Calculated properties

With r2SCAN+U, we obtain for TaV3O8 (Immm) a theoretical energy gap of 0.27 eV.